1. α-cristobalite SiO2(101) with 4.9 single silanols per nm², gain peak (mostly the N-N stretch of NH2 bonded to N) in the infrared difference spectrum (after less before, reacting groups only, field normal to the surface, 20 cm-1 line width) of the step O-MoCl4* + N2H4 → O-MoCl3(NHNH2)* + HCl (earlier: MoCl5 binds at O-H and loses Cl as HCl), 1.6 nm² cell: r2SCAN+rVV10 (remark: such values missed their lab check in r2SCAN+rVV10; the product may have lower forms) harmonic vibrational frequency 1287 1/cm